HfAuIn in P-6m2, In-site Ge (Ge_In), 1 in 12 by TM (remark: doubtful: it includes the strain energy of another functional's geometry) -> energy of substitution -0.41 eV